Computed values

1. GaB3Sb3P (#160): DFT-PBEsol volume 18.4 Å³ per atom